Calculated properties

Co3Pt2Cu3 (space group P-4m2) (+2.25% uniaxial strain along [001]) was studied in GGA-PBE, where its magnetic moment equals 0.75 μB per atom.

Fe2Co4InAl (space group R-3m, #166) (+3.6% biaxial strain in the (0001) plane) was studied in DFT-LDA, where its magnetic moment equals 1.29 μB per atom.